DFT results

BaAg3In [I4mm] by PBEsol => E_f -0.20 eV per atom
IrRe3Ta4 [Pmmm, orthorhombic] by PBEsol => compression modulus 299 GPa
HfTi2Se6 [P-31m], sheet, 2 layers by r2SCAN+D3(BJ) => electron affinity (EA) 5.42 eV
Pu2TaRh9 [P-3m1] by PBEsol (remark: doubtful: a missing or small moment may come from starting with too little spin, or none) => E_f -0.34 eV per atom
AlCu3Co [I4mm, tetragonal] by HISS => theoretical electronic band gap 0.00 eV
Ge8S3Se5 [P1, triclinic], neutral oxygen at an interstitial site, 32-atom cell, chemical potentials of the pure elements by LDA (remark: doubtful: it includes the strain energy of another functional's geometry) => formation energy E_f -1.27 eV
IrAsTe [Pmn2_1, orthorhombic], (1 0 0) surface plane, 17.7 Å thick layer by r2SCAN => average nearest-neighbor distance 2.492 Å, z_max − z_min of the slab's atomic positions 16.19 Å, min. internuclear distance 2.353 Å
GaBiO3 [Pnma, orthorhombic], (0 0 1) surface plane, 10.8 Å thick layer by HSE06 (remark: doubtful: the cells may differ in a second way, such as a distortion that only some of them made, so their differences needn't come from the stated change) => ionization potential 5.45 eV
SrLa2Bi9 [P4/mmm] by HSE06 => density of states within about 0.4 eV of the Fermi energy 0.484 states/eV per atom
GdMg6Ca [P-6m2, hexagonal] by PBEsol+SOC => density of states within about 0.4 eV of the Fermi energy 1.070 states/eV per atom, max. atomic spin moment ms 6.934 Bohr magnetons, magnitude of the largest atomic orbital magnetic moment 0.075 Bohr magnetons
Hg4SSe3 [Amm2] by PBEsol => GH 14.15 GPa, VRH-averaged elastic modulus E 38.98 GPa, isotropic Poisson ratio (VRH) 0.378, longitudinal wave speed cL in a polycrystal 3.022 km s⁻¹, transverse wave speed cT in a polycrystalline solid 1.339 km s⁻¹, Debye temperature ΘD from the average sound velocity 147.8 K
chalcopyrite copper aluminum telluride, iridium dopant on a copper site, 1-in-8 replacement by AM05 (remark: doubtful: it includes the strain energy of another functional's geometry) => substitutional energy 2.20 eV